Crystal & Symmetry & Case & Theory & Result \\
\hline
monoclinic HfTiSnPtSe8 & P2/m & - & HSE06+D3(BJ) & DOS near E_F (about ±0.4 eV) 0.138 states/eV per atom \\
Pb2SnSSe2 & P-3m1 & -2% biaxial strain in the (10-10) plane & BEEF-vdW & average volume per atom 28 Å3/atom \\
Ca2Co3Au & R-3m & - & CHGNet 0.3.0 (machine-learned potential) & average volume per atom 17 Å3/atom \\
hexagonal Tl2Ag2SeTe & P-6m2 & - & MACE-MPA-0 (machine-learned potential) & isotropic shear modulus μ (Hill approximation) 10.08 GPa; Young's modulus E in the Hill approximation 27.18 GPa; elastic modulus C11 61.44 GPa; elastic modulus C12 43.59 GPa; elastic modulus C13 16.16 GPa; elastic modulus C33 28.98 GPa \\
rhombohedral NiZn5 & R32 & - & DFT (PBEsol) & average volume per atom 13 Å3/atom \\
rhombohedral Sn3C3Pb2 & R3m & - & r2SCAN meta-GGA & average volume per atom 22 Å3/atom \\
orthorhombic CsHg2GaSe4 & I222 & - & r2SCAN meta-GGA & average volume per atom 33 Å3/atom \\
LiLaRhSb & F-43m & - & optB88-vdW & formation energy per atom -0.8 eV/atom \\